DFT results

crystal  symmetry  case  method  remark  axial ⁹¹Zr hyperfine coupling b (A∥ = a + 2b) [MHz]
monoclinic ZrO2  P21/c  Ge on Zr's site next to Nb on Zr's site, charge 0, spin 1/2, about C1 symmetry, nucleus: Zr with 7 O at 2.05 to 2.28 Å, 3.65 Å from the atom with the most spin  DD-PBE0 on HSE06 geometries  hardly checked against measurements for such a metal; this charge is never the stable one; the isotropic part lacks core polarization  -1.46